Ta3NbO10 [Pm] by PBE0 -> calculated band gap Eg 4.18 eV
Cs3AuTe [No. 194], at 4 GPa by HSE06@PBE -> calculated band gap Eg 0.85 eV
KScTi2O6 [No. 121], at 12 GPa by DFT (PBE) -> conduction-band effective mass 1.21 m_0
ordered Cd0.5Zn0.5Se0.5Te0.5 [No. 160], -2.4% biaxial strain in the (10-10) plane by rSCAN -> calculated minimum direct band gap 1.067 eV